Simulation summary

[r²SCAN+rVV10//rev-vdW-DF2] CH2CO on Ir(111) (remark: the same calculation in rev-vdW-DF2 missed its lab check on binding energies): harmonic free energy of adsorption at 10 Pa (200 °C) = -0.78 eV, harmonic free energy of adsorption at 10 Pa (300 °C) = -0.50 eV, harmonic free energy of adsorption at 10 Pa (400 °C) = -0.22 eV
[r²SCAN+rVV10//rev-vdW-DF2] MoOBr2 on Mo(111) (remark: the same calculation in rev-vdW-DF2 missed its lab check on binding energies): harmonic free energy of adsorption at 10 Pa (200 °C) = -5.46 eV, harmonic free energy of adsorption at 10 Pa (300 °C) = -5.15 eV, harmonic free energy of adsorption at 10 Pa (400 °C) = -4.85 eV